Ga2MgAs2 (space group Cmmm) by LDA (remark: doubtful) → density of electronic states g(E) within roughly 0.2 eV on either side of the Fermi level 0.374 states/eV per atom
LiAuAsCl (space group Pmmn) by PBE+D3 (remark: doubtful: the k-mesh, or the interpolation on it, may be too coarse) → density of electronic states g(E) within roughly 0.2 eV on either side of the Fermi level 0.163 states/eV per atom
BiAg3 (space group Pmm2), at the lattice parameters of Ag3Sb by PBEsol → density of electronic states g(E) within roughly 0.2 eV on either side of the Fermi level 0.263 states/eV per atom, average Fermi velocity 10.34 10⁵ m/s
ordered W0.5Mo0.5PBr (space group P-6m2) by PBE → density of electronic states g(E) within roughly 0.2 eV on either side of the Fermi level 0.984 states/eV per atom
Cu5AgSb2 (space group Amm2), +2% biaxial strain in (001), no Poisson relaxation by PBE → density of electronic states g(E) within roughly 0.2 eV on either side of the Fermi level 0.268 states/eV per atom, elastic strain energy 7.600 meV/atom, ⟨σ_∥⟩ (tension positive) 3.757 GPa
NiPtCo (space group P3m1) by PW91 → density of electronic states g(E) within roughly 0.2 eV on either side of the Fermi level 1.145 states/eV per atom, average Fermi velocity 3.348 10⁵ m/s, DOS spin polarization near E_F -69.66 %, largest local magnetic moment (spin contribution) 1.855 μB
AgHgPtGd (space group F-43m) by PBEsol+U → density of electronic states g(E) within roughly 0.2 eV on either side of the Fermi level 0.501 states/eV per atom, average Fermi velocity 7.128 10⁵ m/s, DOS spin polarization near E_F 13.38 %, largest local magnetic moment (spin contribution) 7.073 μB
Sn2Fe3Mn3 (space group P-6m2), (0001) in-plane biaxial strain of +0.5% by PBEsol → density of electronic states g(E) within roughly 0.2 eV on either side of the Fermi level 0.777 states/eV per atom, DOS spin polarization near E_F 27.45 %, largest local magnetic moment (spin contribution) 1.881 μB, elastic strain energy 0.528 meV/atom, ⟨σ_∥⟩ (tension positive) 1.452 GPa